Calculations on a Sc3In/a-Al2O3 gate stack with r²SCAN (remark: a learned potential made the glass) yield a work function of the parted electrode of 3.12 eV and a unrelaxed work of separation of 3.24 J/m².
With r²SCAN, we obtain for Pt3Si on amorphous HfO2 (remark: a learned potential made the glass) a work function of the parted electrode of 5.17 eV and a unrelaxed work of separation of 1.39 J/m².
Calculations on a Pb3Ir/a-ZrO2 gate stack with r²SCAN (remark: a learned potential made the glass) yield a work function of the parted electrode of 3.87 eV and a unrelaxed work of separation of 0.216 J/m².
With r²SCAN, we obtain for a Co3Cu/a-HfO2 gate stack (remark: a learned potential made the glass) a work function of the parted electrode of 4.27 eV and a unrelaxed work of separation of 1.71 J/m².